First-principles data

- melt-quenched amorphous InGaZnO4 (quench rate 3 K/ps), In atom (neighbours O at 2.09, 2.11, 2.11, 2.16 and 2.39 Å; nearest metal Zn at 3.13 Å; 3.92 Å from the defect) at interstitial H (charge +1; as a hydroxyl; nearest metals Zn at 2.3 Å, Ga at 2.4 Å, Zn at 2.4 Å, In at 2.6 Å and Zn at 2.7 Å): r2SCAN (remark: such values missed their lab check, which had only other elements; a learned potential made the glass; the sign means little, as η is near 1) ¹¹⁵In quadrupolar coupling constant C_Q 248 MHz, EFG asymmetry parameter η 0.99